formula & symmetry & system & functional & remark & result \\
\hline
FeCoNi & P3m1, No. 156 & under uniaxial strain of -2% in the [0001] direction & LDA & - & density of states within about 0.2 eV of the Fermi level 1.666 states/eV per atom; mean Fermi velocity 2.145 10⁵ m/s; spin polarisation near the Fermi level -16.20 %; largest spin moment on one atom 1.845 μB \\
Cu & Fm-3m & - & AM05 & - & density of states within about 0.2 eV of the Fermi level 0.292 states/eV per atom; mean Fermi velocity 10.96 10⁵ m/s \\
NbSnS2 & P6_3/mmc, No. 194 & under an applied pressure of 1.5 GPa & r²SCAN & doubtful & density of states within about 0.2 eV of the Fermi level 0.326 states/eV per atom \\
W2MoGe3Si3 & Cm, No. 8 & (001) plane strained biaxially by +1.5%, remaining dimensions unchanged & PBE & - & density of states within about 0.2 eV of the Fermi level 0.166 states/eV per atom; energy relative to the unstrained cell 9.149 meV/atom; mean in-plane stress, positive in tension 6.638 GPa \\